When a substitutional copper dopant in metallic silver [Fm-3m, no. 225] is calculated with r2SCAN (remark: not checked against measurements), the solution energy of Cu relative to bulk Cu is 0.42 eV.